Computed values

Within scalar-relativistic ωB97M-V, the isolated neutral Xe–Os diatomic system (lowest-energy state found, with respect to the isolated atoms) (remark: not checked against measurements; lacks spin-orbit coupling, which matters here) is found to have a pair potential V(r) at r = 2 Å of 5.083 eV, a pair potential V(r) at r = 2.2 Å of 2.224 eV, a pair potential V(r) at r = 2.4 Å of 1.243 eV, a pair potential V(r) at r = 2.6 Å of 0.731 eV, a pair potential V(r) at r = 2.8 Å of 0.431 eV and a pair potential V(r) at r = 3 Å of 0.257 eV.
the (101) surface of non-polar orthorhombic (Pbcn) ZrO2 (with water at a chemical potential of -1.5 eV from a free molecule's energy at 0 K, lowest termination found) was studied in r2SCAN+rVV10 (remark: this method missed its lab check; the Pbcn crystal isn't quite a minimum), where its surface energy equals 1.46 J/m².
Within HSE06 + Boltzmann transport with a constant mean free path, SrHgPb in P63mc (r2SCAN structure) (remark: not checked against measurements) is found to have a three-axis average of the transverse orbital MR at a field-mean free path product of 100 T nm of 6.8 %, a three-axis average of the transverse orbital MR at a field-mean free path product of 1000 T nm of 180 %, an orbital Δρ∥/ρ0 averaged over three axes at Bℓ = 100 T·nm of 2.1 % and an orbital Δρ∥/ρ0 averaged over three axes at Bℓ = 1000 T·nm of 23 %.
Within scalar-relativistic r2SCAN, the isolated neutral S–I diatomic system (lowest-lying state found, taken as positive with the positive pole at I) is found to have a dipole moment at a separation of 0.6 Å of 0.23 D, a dipole moment at a separation of 0.7 Å of 0.66 D, a dipole moment at a separation of 0.8 Å of 1.73 D, a dipole moment at a separation of 0.9 Å of 1.86 D, a dipole moment at a separation of 1 Å of 0.40 D and a dipole moment at a separation of 1.1 Å of -0.04 D.